DFT results

Calculations on a neutral Cd vacancy in K2Cd3Te4 [Pm] with r2SCAN+rVV10 yield a change of the net moment by a vacancy of 0.00 μB.
With r2SCAN, we obtain for a neutral Ni vacancy in Ni$_3$Hf$_3$Sb$_4$ [#220] a change of the net moment by a vacancy of 0.00 μB.
Calculations on a neutral Ni vacancy in Fe4Ni3Pt2 [I4/mmm] with r2SCAN yield a change of the net moment by a vacancy of -0.09 μB.
With r2SCAN+rVV10, we obtain for a neutral S vacancy in ScCuS$_2$ [#164] a change of the net moment by a vacancy of 0.00 μB.
With r2SCAN+U, we obtain for a neutral O vacancy in Ti$_2$PbO$_6$ [#12] a change of the net moment by a vacancy of 0.00 μB.
With r2SCAN, we obtain for a neutral In vacancy in InGaAs2 [Pna21] a change of the net moment by a vacancy of 0.00 μB.
Calculations on a neutral Te vacancy in Zn$_2$Ca$_4$As$_2$Te$_3$ [#164] with r2SCAN+rVV10 yield a change of the net moment by a vacancy of 0.14 μB.
Calculations on a neutral Ag vacancy in HfAgCsTe$_3$ [#11] with r2SCAN+rVV10 yield a change of the net moment by a vacancy of 0.00 μB.
Calculations on a neutral I vacancy in BiBa$_2$KI$_2$ [#123] with r2SCAN+rVV10 yield a change of the net moment by a vacancy of 0.00 μB.
Calculations on a neutral Co vacancy in CoPt2Cu [R-3m] with r2SCAN yield a change of the net moment by a vacancy of -2.02 μB.
With r2SCAN, we obtain for a neutral Sc vacancy in orthorhombic perovskite VScO$_3$ a change of the net moment by a vacancy of 1 μB.
With r2SCAN, we obtain for a neutral La vacancy in Pt$_6$La$_4$CaNaAs$_6$ [#164] a change of the net moment by a vacancy of 0.00 μB.
With r2SCAN+U, we obtain for a neutral Ni vacancy in Ni15MnO16 [Immm] a change of the net moment by a vacancy of 0.00 μB.
Calculations on a neutral Fe vacancy in FeCeGe$_2$ [#11] with r2SCAN yield a change of the net moment by a vacancy of -3.31 μB.
With r2SCAN, we obtain for a neutral O vacancy in Al$_6$Sc$_4$MgO$_{16}$ [#5] a change of the net moment by a vacancy of 0.00 μB.
With r2SCAN, we obtain for a neutral Ir vacancy in Ga$_{16}$Ir$_{14}$Co [#225] a change of the net moment by a vacancy of 0.00 μB.